formula  space group  system  method  remark  calculated band gap [eV]
Cd3Zn2SeTe4(11-20) surface  R3m  4.4 Å film  HSE06 hybrid DFT  -  2.86
TaMoRhCo  Fmmm  -  GGA-PBEsol  -  0.00
Ba2GaSnAs  P21/m  -  HSE12  -  0.42
BaCuBiAs(100) surface  P4/nmm  8.7 Å film  DFT-LDA  -  0.00
InGaTe  -  (11-20) film, about 8 Å thick  HSE12  -  0.00
Ti6ZnAs2(10-10) surface  P-62m  17.8 Å film  HSE06 hybrid DFT  -  0.00
Nb6Mo5Ge(001) surface  Immm  6.8 Å film  HSE03  -  0.00
Ca10N4SeS3  P1  -  GGA-PBEsol  -  1.40
InAl2BAs4  R3m  -  HLE16  -  0.00
Sc4GeTe4  C2/m  (110) surface, 15.1 Å film  HSE06 hybrid DFT  -  0.53
CsSbF4(100) surface  C2  15.1 Å film  HSE03  -  5.46
ZrTa2Nb3(110) surface  P4/mmm  9.3 Å film  AM05  -  0.00
Hf2CuIn  I4/mmm  (100) surface, 11.0 Å film  r2SCAN+rVV10  -  0.00
Li2TlMnBr6(100) surface  P-1  5.2 Å film  HSEsol  doubtful: the cells may differ in a second way, such as a distortion that only some of them made, so their differences needn't come from the stated change  0.70
Ta2Pt4Ni3  -  (001) film, about 8 Å thick (on the ordered crystal's own axes)  HSE06 hybrid DFT  -  0.00
Rb2K2BeAs2  R-3m  -  WC  -  0.51